dissociation of adsorbed Al(N(CH3)2)2Cl into adsorbed Al(N(CH3)2)2 and Cl on Al-terminated Ni2Al3(10-11) by rev-vdW-DF2 (remark: this method missed its lab check) -> activation barrier from the adsorbed reactant 1.02 eV, energy of the transition state relative to the gas-phase reactant -2.36 eV
elementary step SiH3Cl* → SiH3* + Cl* on Si-terminated MoSi2(112) (tetragonal phase) at an initial Cl* coverage of 8.1 nm⁻², 1.24 nm² cell by r²SCAN+rVV10//rev-vdW-DF2 (remark: the same calculation in rev-vdW-DF2 missed its lab check on clean surfaces' barriers; the surface itself rearranges; the layer has a lower arrangement that the search missed; may include a further rebuilding of the surface) -> activation barrier from the adsorbed reactant 2.62 eV
reaction Ti(CH3)2Cp2* → Ti(CH2)(CH3)Cp2* + H* on Si/Ti-terminated C54-TiSi2(131) (axes a < b < c) by RPBE//rev-vdW-DF2 (remark: the barrier may be too low, as DFT didn't follow the whole path; the top lies below the separated reactants or products) -> activation barrier from the adsorbed reactant 0.96 eV, energy of the transition state relative to the gas-phase reactant 0.51 eV
reaction Ru(chd)(CO)3* → Ru(CO)3* + chd* on Al-terminated RuAl(100) precovered with 6.2 CH3 per nm², 1.61 nm² cell, chd: 1,3-cyclohexadiene by r²SCAN+rVV10//rev-vdW-DF2 (remark: the same calculation in rev-vdW-DF2 missed its lab check on clean surfaces' barriers; DFT didn't follow the whole path) -> activation barrier from the adsorbed reactant 1.11 eV, energy of the transition state relative to the gas-phase reactant 0.21 eV
splitting of SiHOC(CH3)(CHC(CH3)(O))* on Rh(100) into co-product adsorbates acetylacetonate (acac*) and SiH*, acac: acetylacetonate by rev-vdW-DF2 (remark: this method missed its lab check; the barrier may be too low, as DFT didn't follow the whole path) -> activation barrier from the adsorbed reactant 0.34 eV
the reaction (CH3)3CNH2* → (CH3)3CNH* + H* on Mo(110) precovered with 10.7 NH per nm², 1.12 nm² cell by optB88-vdW//rev-vdW-DF2 (remark: the same calculation in rev-vdW-DF2 missed its lab check on clean surfaces' barriers) -> activation barrier from the adsorbed reactant 1.23 eV, energy of the transition state relative to the gas-phase reactant 0.48 eV, energy of the transition state less that on the clean surface, both relative to the gas 1.13 eV
elementary step Al(CH3)2Cl* → Al(CH3)Cl* + CH3* on NiAl(110) (Al/Ni termination) precovered with 3.2 CH2CHCH2 per nm², 0.94 nm² cell by r²SCAN+rVV10//rev-vdW-DF2 (remark: the same calculation in rev-vdW-DF2 missed its lab check on clean surfaces' barriers; the barrier may be too high, as the path starts above the reactants' lowest state; the saddle has no imaginary mode on a rigid slab) -> activation barrier from the adsorbed reactant 0.69 eV, energy of the transition state relative to the gas-phase reactant -0.71 eV, energy of the transition state less that on the clean surface, both relative to the gas 0.31 eV
reaction Ni(CH2CHCH2)(Cp)* → Ni(CH2CCH2)(Cp)* + H* on Ni-terminated δ-Ni2Si(100) (axes b < a < c) precovered with 7.6 H per nm², 1.05 nm² cell by optB88-vdW//rev-vdW-DF2 (remark: the same calculation in rev-vdW-DF2 missed its lab check on clean surfaces' barriers; the layer rearranges into a higher form than its reference, and a lower one may exist; an adsorbate's ring lies on the surface, and has nearly left its metal; the surface itself rearranges; only an estimate, as no saddle converged) -> activation barrier from the adsorbed reactant 0.99 eV
surface reaction cyclo[CCCHCHCHCH](ads) → cyclo[CCCCHCHCH](ads) + H(ads) on Ti5Si3(0001) with mixed Si/Ti termination by optB88-vdW//rev-vdW-DF2 (remark: the same calculation in rev-vdW-DF2 missed its lab check; the program warned about an electronic state) -> activation barrier from the adsorbed reactant 1.33 eV
reaction Ni(dmap)2* → Ni(dmap)* + dmap* on Ni/Si-terminated NiSi(111) precovered with 2.6 N(CH3)2 per nm², 1.54 nm² cell, dmap: 1-dimethylamino-2-propoxide by optB88-vdW//rev-vdW-DF2 (remark: the same calculation in rev-vdW-DF2 missed its lab check on clean surfaces' barriers; the layer rearranges into a higher form than its reference, and a lower one may exist) -> activation barrier from the adsorbed reactant 0.15 eV
the reaction Al(iPr-amd)I2* → AlI2* + iPr-amd* on Al/Cu-terminated θ-CuAl2(101), iPr-amd: N,N'-diisopropylacetamidinate by optB88-vdW//rev-vdW-DF2 (remark: the same calculation in rev-vdW-DF2 missed its lab check) -> activation barrier from the adsorbed reactant 0.30 eV, energy of the transition state relative to the gas-phase reactant -1.16 eV
RhCl(CO)2* → RhCl(CO)* + CO* on Al/Rh-terminated RhAl(110) with 15.8 Rh/nm² preadsorbed, 1.01 nm² cell by RPBE//rev-vdW-DF2 (remark: the surface itself rearranges) -> activation barrier from the adsorbed reactant 0.21 eV, energy of the transition state relative to the gas-phase reactant -2.27 eV
Al(CH3CH(CH2)CH3)3I* ⟶ Al(CH3CH(CH2)CH3)3* + I* over Al/Cu-terminated η2-CuAl(001) (cell axes b < c < a) by r²SCAN+rVV10//rev-vdW-DF2 (remark: the same calculation in rev-vdW-DF2 missed its lab check) -> activation barrier from the adsorbed reactant 0.35 eV
elementary step Co(CO)4* → Co(CO)3* + CO* on CoAl(110) (Al/Co termination) precovered with 3.3 C2H5 per nm², 0.91 nm² cell by r²SCAN+rVV10//rev-vdW-DF2 (remark: the same calculation in rev-vdW-DF2 missed its lab check on clean surfaces' barriers; it may split as it lands; the barrier may be too high, as the path starts above the reactants' lowest state; the slab's lower magnetic state isn't used) -> activation barrier from the adsorbed reactant 0.90 eV
reaction TiCpCl3* → TiCpCl2* + Cl* on Al-terminated γ-TiAl(110) precovered with 7.3 CH3 per nm², 1.37 nm² cell by optB88-vdW//rev-vdW-DF2 (remark: the same calculation in rev-vdW-DF2 missed its lab check on clean surfaces' barriers; the surface itself rearranges; the layer rearranges into a lower form than its reference; counts from the reactant's rearranged layer) -> activation barrier from the adsorbed reactant 1.18 eV
reaction Si2Cl6* → 2 SiCl3* on Si-terminated PtSi(011) (axes b < a < c) precovered with 3.8 CH3 per nm², 1.58 nm² cell by RPBE//rev-vdW-DF2 (remark: the path may rise further; only an estimate, as no saddle converged; further bonds break past the saddle; the reactant is unbound in this method, so this means little) -> activation barrier from the adsorbed reactant 1.16 eV
CO(ad) → C(ad) + O(ad) on Ir(111) (CO precoverage: 7.8 nm⁻²), 1.03 nm² cell by RPBE//rev-vdW-DF2 (remark: the layer rearranges into a higher form than its reference, and a lower one may exist) -> activation barrier from the adsorbed reactant 3.65 eV, reverse activation barrier from the separately adsorbed products 1.84 eV, energy of the transition state relative to the gas-phase reactant 2.69 eV, energy of the transition state less that on the clean surface, both relative to the gas 1.00 eV
reaction Hf(NH3)CpCl* → HfCpCl* + NH3* on Hf/N-terminated HfN(100) by optB88-vdW//rev-vdW-DF2 (remark: the same calculation in rev-vdW-DF2 missed its lab check) -> activation barrier from the adsorbed reactant 0.18 eV
AlHF* → AlF* + H* on Pt(111) by optB88-vdW//rev-vdW-DF2 (remark: the same calculation in rev-vdW-DF2 missed its lab check; the saddle is mainly another motion than the bond's breaking) -> activation barrier from the adsorbed reactant 0.08 eV
the reaction SiH3CH3* → SiH2CH3* + H* on Si-terminated Mo3Si(110) precovered with 17.7 F per nm², 1.35 nm² cell by rev-vdW-DF2 (remark: this method missed its lab check on clean surfaces' barriers; the surface itself rearranges; the layer rearranges into a higher form than its reference, and a lower one may exist) -> activation barrier from the adsorbed reactant 2.74 eV, energy of the transition state relative to the gas-phase reactant 2.50 eV
SiH3CH3* dissociation into SiH2CH3* and H* on Si-terminated CoSi2(111) with 5.4 preadsorbed Co atoms per nm², 1.12 nm² cell by optB88-vdW//rev-vdW-DF2 (remark: the same calculation in rev-vdW-DF2 missed its lab check on clean surfaces' barriers; an adsorbed state may be short-lived; it may split as it lands; the saddle has no imaginary mode on a rigid slab) -> activation barrier from the adsorbed reactant 0.02 eV
the reaction Ru(Me-amd)2(CO)2* → Ru(Me-amd)2(CO)* + CO* on Ru(0001) precovered with 5.0 H per nm², 1.59 nm² cell, Me-amd: N,N'-dimethylacetamidinate by rev-vdW-DF2 (remark: this method missed its lab check on clean surfaces' barriers; the search may have missed a lower arrangement of the layer) -> activation barrier from the adsorbed reactant 0.26 eV, energy of the transition state relative to the gas-phase reactant -4.27 eV
chlorine transfer from adsorbed SiCl2N(CH3)2 to the Si-terminated HfSi(210) surface (b < c < a setting) to form adsorbed SiClN(CH3)2 by r²SCAN+rVV10//rev-vdW-DF2 (remark: the same calculation in rev-vdW-DF2 missed its lab check) -> activation barrier from the adsorbed reactant 0.02 eV
surface reaction SiHCl3* → SiHCl2* + Cl* on CoSi (100), Co/Si-terminated, carrying 1.9 EtCp per nm² beforehand, 1.56 nm² cell by r²SCAN+rVV10//rev-vdW-DF2 (remark: the same calculation in rev-vdW-DF2 missed its lab check on clean surfaces' barriers; it may split as it lands; DFT didn't follow the whole path; the slab's lower magnetic state isn't used) -> activation barrier from the adsorbed reactant 0.25 eV